{"compound": "niobium diselenide", "space_group": "P63/mmc", "method": "HSE06", "density of states within about 0.2 eV of the Fermi level [states/eV per atom]": 0.540}